Formula & Space group & Case & Functional & Remark & Result \\
\hline
Cu2BiSbS2H4 & Amm2 & - & DFT-LDA & - & N(E) within ~0.2 eV of E_F 0.055 states/eV per atom \\
Co2Ga2Sn & P-3m1 & - & DFT-LDA & - & N(E) within ~0.2 eV of E_F 0.678 states/eV per atom \\
Nb2Mo2CN3 & P3m1 & +2.4% uniaxial strain along [0001] & r2SCAN meta-GGA & - & N(E) within ~0.2 eV of E_F 0.334 states/eV per atom; energy relative to the unstrained structure 10.38 meV per atom; stress along the uniaxial loading direction (positive for tension) 13.49 GPa \\
Co2AlSi2 & P-3m1 & +3.38% shear strain between [1-100] and [11-20] & vdW-DF2 & - & N(E) within ~0.2 eV of E_F 0.293 states/eV per atom \\
SrCuSi2 & Cmcm & - & DFT (PBEsol) & - & N(E) within ~0.2 eV of E_F 0.357 states/eV per atom \\
CuCdGe2As4 & I-4 & -1.2% biaxial strain in the (001) plane & DFT (PBEsol) & doubtful: the average over energy may be far from the value at the Fermi level itself, and can even change the other way & N(E) within ~0.2 eV of E_F 0.420 states/eV per atom \\
V2CrRuN4 & P3m1 & -3.6% uniaxial strain along [1-100] & r2SCAN-L & - & N(E) within ~0.2 eV of E_F 0.612 states/eV per atom \\
Y2CoPdC & P4/mmm & -1% biaxial strain in the (001) plane & HSE06 hybrid DFT & - & N(E) within ~0.2 eV of E_F 0.338 states/eV per atom \\